Simulation summary

With PBE0-D3(BJ), we obtain for the gas-phase reaction Sn(NEtMe)2 → Sn(NHMe)(NEtMe) + C2H4 (remark: not checked against measurements) an enthalpy of activation, ΔH‡, at T = 298 K for one step of 256.8 kJ/mol and a molar entropy of activation for one step at 298 K and 1 bar of 1 J/(mol K).
Calculations on the reaction PtCl2(CO)2* + SiH3* → PtCl(CO)2* + SiH3Cl* on Si-terminated PtSi(011) (axes b < a < c) with r2SCAN+rVV10//rev-vdW-DF2 (remark: this method puts whole depositions too far uphill; a pose with a barely broken bond is lower; a bond is so stretched that an adsorbate may be little more than its pieces) yield a ΔE$_{rxn}$ (species adsorbed separately) of 0.16 eV.
With RPBE on rescaled r2SCAN geometries, we obtain for a free-standing 0.69 nm thick (100) film of TaAs (I41md) (4 atomic layers) (remark: this method missed its lab check on elements' work functions) a Φ of 4.62 eV.
With a mean-field microkinetic model on optB88-vdW//rev-vdW-DF2 (worse than guessing on published processes), we obtain for thermal ALD of Al3Sc on Al/Sc-terminated Al3Sc(111) from ScCp2Cl, then AlCl3, then H2 (doses: 10 Pa for 2 s then 100 Pa for 10 s then 100 Pa for 10 s, with 5 s purges) (remark: this model missed its lab check; the model has no sink for the precursor's carbon, so any that stays limits growth; no growth of Al3Sc, with solid C favoured; that may be false, as this functional puts deposition too far uphill; not yet steady) a net growth per cycle (GPC) of Al at 200 °C of -0.053 atoms/nm² and a net growth per cycle (GPC) of Sc at 200 °C of -0.017 atoms/nm².
Calculations on the gas-phase reaction HCl + Si(OCH3)(OSiH3)3 → CH3OH + SiCl(OSiH3)3 (second reactant: a molecular model of a methoxy group; surface modeled: silica) with ωB97X-D3(BJ) yield a reacting H-Cl bond length in reactant 1 of 1.28 Å, a Mayer bond index for the H-Cl bond that reacts in the first reactant of 0.99, a Si–O interatomic distance for the bond undergoing reaction in the second reactant of 1.62 Å, a Mayer bond order (MBO) of the reactive Si–O bond in the second reactant of 1.24 and a partial atomic charge (Hirshfeld) on the reacting silicon of the second reactant of 0.6 e.
With PBEsol + Landauer transport, we obtain for the fcc Cu/CrB-type HfAl interface with (111)/(001) orientation (listed from the bottom up, matched at 19:6 surface cells, strained by up to 1.7%, each crystal's close-packed rows turned from the last one's by 10°) (remark: the same calculation in r2SCAN missed its lab check on sharp joins of pure metals; an idealized interface) a resistance-area product of 2.30 fΩ m², a mean electron reflectance for upward incidence from the lower Cu of 77.1 %, a mean interface reflection probability for electrons from the upper HfAl of 40.1 % and a specific Landauer conductance (per unit area) of 0.2548 ×10¹⁵ S/m².
Calculations on an In atom (with a share of the trapped electrons; neighbours O at 2.14, 2.18, 2.18 and 2.59 Å; nearest metal Zn at 2.64 Å; 2.88 Å from the defect) at an O vacancy holding one H (charge -1; as H on metal; the missing O was bonded to 1 Ga and 2 Zn; nearest metals Ga at 1.8 Å, Zn at 2.1 Å, Zn at 2.6 Å, In at 2.9 Å and Ga at 3.1 Å) in amorphous InGaZnO4 of low density (5.53 g/cm³) with HSE06 on r2SCAN geometries (remark: such values missed their lab check, which had only other elements; a learned potential made the glass; the structure isn't a minimum in HSE06; it may ionize in a larger cell; metals trap two of the electrons, and in HSE06 such forms are almost never as stable as charge +1; includes a lasting rearrangement of the glass) yield an indium-115 quadrupolar coupling C_Q of -364 MHz and an EFG tensor asymmetry of 0.52.
Calculations on a free-standing (0001) film of 4 cation layers cut from hexagonal (P-3m1) La2O3 (indexed on a 3.9 × 3.9 × 6.1 Å cell, in-plane lattice relaxed, with areas as cut, bare) with r2SCAN+rVV10 (remark: not checked against measurements) yield an average nearest-neighbour bond length in cation plane 1 counted inwards from the surface (mean of upper and lower faces) of 2.407 Å and an average nearest-neighbour bond length in cation plane 2 counted inwards from the surface (mean of upper and lower faces) of 2.430 Å.